AuAgRb₂Br₆ (space group C2/m)
functional: r²SCAN+rVV10
electron effective mass: 0.35 m_e

BiZnCa₂As (space group Cmc2₁)
functional: r2SCAN meta-GGA
formation energy from the elements: -0.96 eV/atom

hafnium disulfide (space group P6₃mc)
functional: HSE06 hybrid DFT
computed smallest direct band-gap energy E_g,dir: 2.81 eV

TlNaO (space group P2₁/m)
functional: r²SCAN+rVV10
energy relative to competing phases: -28 meV per atom

AlMgSb (space group I4/mmm), wavelength: 400, thickness: 10
functional: r2SCAN meta-GGA
minimum plasma energy over polarizations: 3.67 eV
first plasmon energy: 14.90 eV
photon-energy span of the hyperbolic band: 0.00 eV

ScTh2SiN5 (space group Imma)
functional: r2SCAN meta-GGA
total magnetic moment per atom: 0.00 μB/atom

PbClF (space group P-62m)
functional: HSE06 hybrid DFT
ε_∞: 4.32
min. optical phonon freq.: -83 cm^-1
maximum phonon frequency ω_max: 257 cm^-1

CdSbBr2 (space group P-3m1)
functional: r²SCAN+D4
electron effective mass: 0.25 m_e

rhombohedral potassium iodate (space group R3m)
functional: r2SCAN meta-GGA
remark: without LO-TO splitting
highest optical phonon frequency at Γ: 746 cm^-1

CuCsTeO₃ (space group P2₁/m)
functional: r2SCAN meta-GGA
formation energy from the elements: -1.19 eV/atom

Rb2SnI2Br4 (space group I4/m)
functional: r²SCAN+rVV10
electron density-of-states effective mass: 0.42 m_e
m*_e along the lightest axis: 0.32 m_e
m*_e along the heaviest axis: 0.52 m_e
vertical energy gap from the conduction band edge to the next band up: 3.79 eV
DOS effective mass m_d* for holes: 4.45 m_e
minimum eigenvalue of the hole effective-mass tensor: 0.80 m_e

ZnSrSbF (space group P4/nmm)
functional: r²SCAN with spin-orbit coupling
E_inv (r2SCAN, negative for inverted bands): 0.35 eV

ZnCu₂Pd (space group P4/mmm)
functional: phonons alone in PBEsol, at 300 K
electron mean free path λ (300 K): 31.6 nm

Ti₂TmNaO₆ (space group Pmn2₁)
functional: r²SCAN+rVV10
formation energy from the elements: -3.41 eV/atom

CrSiSe₃ (space group R3̄)
functional: r²SCAN+rVV10
hole effective mass in the heaviest direction: 15.37 m_e
splitting between the top two valence bands at the VBM: 0.00 eV
smallest vertical gap to the next band up among states near the conduction band edge: 0.24 eV
minimum splitting between the top two valence bands near the VBM: 0.00 eV

CuAu3 (space group Pm-3m)
functional: r2SCAN meta-GGA
formation energy from the elements: -0.02 eV/atom
expt.: CuAu3 (phase not stated): formation enthalpy = -16.1 kJ/mol (298 K)

Pb₃AgSbTe₅ (space group R3m)
functional: r²SCAN+rVV10
mass per unit volume: 7.80 g/cm³
energy relative to competing phases: 27 meV per atom
cohesive energy: 3.09 eV/atom

BaB₂Se₆ (space group Cmce)
functional: r²SCAN, of the electrons alone, at long wavelengths
double refraction: 0.167
index of refraction: 2.435

ScKTe₂ (space group R3̄m)
functional: a calculation of effective masses (r²SCAN on HSE06's structure, without spin-orbit coupling)
minimum eigenvalue of the hole effective-mass tensor: 0.31 m_e
hole effective mass in the heaviest direction: 3.17 m_e
DOS effective mass m_d* for holes: 0.99 m_e
splitting between the top two valence bands at the VBM: 0.00 eV
minimum splitting between the top two valence bands near the VBM: 0.00 eV

NiMgAs (space group Pnma)
functional: r2SCAN meta-GGA
solar absorptance α_s (flat surface): 52 %
plasmonic quality factor −ε_1/ε_2 at 633 nm: 0.00
R(633 nm): 35 %
visible light transmittance of a film 10 nm thick: 35 %
reflectance difference between polarizations at 633 nm: 18 points
CIELAB a* − b*: 2

Ti₂BiAgO₆ (space group Cm), start: r²SCAN
functional: GW (G0W0@r²SCAN)
computed band-gap energy: 3.47 eV

ZnLaSbO (space group P4/nmm)
functional: HSE06 hybrid DFT
computed band-gap energy: 0.61 eV

CoLaC₂ (space group Cc)
functional: r2SCAN meta-GGA
formation energy from the elements: -0.31 eV/atom

trisodium phosphate (space group Pmn2₁)
functional: HSE06, on the structure from r²SCAN+rVV10, of the electrons alone, at long wavelengths
refractive index from the HSE06 hybrid functional: 1.457
birefringence Δn calculated with HSE06: 0.005
expt.: Na3PO4 (P-421c): refractive index = 1.493 (at 589 nm, least principal value)